Calculated properties

Within transition-state theory on rev-vdW-DF2//r²SCAN+rVV10, triethylaluminium adsorbed on a full inhibitor layer of aniline (bound by aniline → C6H6N* + ½ H2; 2.7 per nm²) on bare W(110) (1.48 nm² cell, gas at 10 Pa) (remark: not checked against measurements; with estimated vibrations) is found to have a log10 of the equilibrium fractional coverage by the intact molecule at 250 °C, ignoring reactions of -4.8.

The reaction O-H* + HfCp(NMe2)3 → O-Hf(NMe2)3* + CpH (HfCp(NMe2)3 = (cyclopentadienyl)tris(dimethylamido)hafnium) on hydroxylated monoclinic HfO2(-111) surface with 2.3 terminal and 2.3 bridging OH groups per nm² (1.31 nm² surface unit cell, gas-phase pressure of 10 Pa) was studied in transition-state theory on optB88-vdW//r²SCAN+rVV10 (remark: r2SCAN+rVV10 missed its lab check on sticking probabilities; a lower path may exist; with estimated vibrations), where its log k (base 10, k in s⁻¹) for the surface reaction from the adsorbed state at 250 °C equals 6.0.

The reaction AlH3(NMe3) → AlH3* + NMe3 (AlH3(NMe3) = trihydrido(trimethylamine)aluminium) at a full inhibitor layer of (dimethylamino)trimethylsilane (bound by SiMe3(NMe2) + H* → SiC3H9* + C2H7N; 2.8 per nm²), less one molecule per cell, on a-SiO2 with an OH site density of 4.1 sites/nm² (1.45 nm² surface unit cell, gas-phase pressure of 10 Pa) was studied in transition-state theory on HSE06-D3(BJ)//r²SCAN+rVV10 (remark: not checked against measurements; from a constrained structure, not a true saddle; one patch of a glass that a learned potential made; the products lie above the transition state; the slab has a lower form; with estimated vibrations), where its Arrhenius Ea of the reaction from the adsorbed state at 250 °C equals 0.49 eV, its log k (base 10, k in s⁻¹) for the surface reaction from the adsorbed state at 250 °C equals 8.0 and its log10 of the probability of reaction per gas-surface collision at 250 °C equals -4.5.

The reaction Ru(PhEt)(Et-chd) → Ru(Et-chd)* + PhEt* (Ru(PhEt)(Et-chd) = (1-ethyl-1,4-cyclohexadiene)(ethylbenzene)ruthenium) at a full inhibitor layer of aniline (bound by aniline → C6H6N* + ½ H2; 5.4 per nm²) on bare copper(111) (1.48 nm² surface unit cell, gas-phase pressure of 10 Pa) was studied in transition-state theory on r²SCAN+rVV10 (remark: not checked against measurements; a by-product's leaving isn't counted; a higher saddle may lie on the way; a surface atom is drawn up, over an unknown barrier; from a constrained structure, not a true saddle; the product can fall back, so it assumes a further step that takes 1 s; with estimated vibrations), where its log10 of the net turnover frequency in s⁻¹ at 150 °C, neglecting competing reactions equals -33.9, its log10 of the net turnover frequency in s⁻¹ at 250 °C, neglecting competing reactions equals -29.8 and its log10 of the net turnover frequency in s⁻¹ at 350 °C, neglecting competing reactions equals -27.0.

Within optB88-vdW//r²SCAN+rVV10, diethylzinc adsorbed on a full inhibitor layer of butanethiol (bound by BuSH → C4H9S* + ½ H2; 5.6 per nm²), less one molecule per cell, on pristine TiN(100) (1.78 nm² surface unit cell) (remark: not checked against measurements; the reference layer relaxed to a lower form) is found to have a molecular E_ads, negative for exothermic adsorption of -0.64 eV.

Within optB88-vdW//r²SCAN+rVV10, the reaction HfCl4 → HfCl4* (between the inhibitors) at a full inhibitor layer of (dimethylamino)dimethyl(octyl)silane (bound by SiMe2(nOct)(NMe2) → SiC12H28N* + ½ H2; 1.9 per nm²) on bare ruthenium(0001) (1.57 nm² surface unit cell) (remark: not checked against measurements; the inhibitors move aside, over an unknown barrier) is found to have a ΔE_rxn (separated reactants → adsorbed products) of -2.01 eV.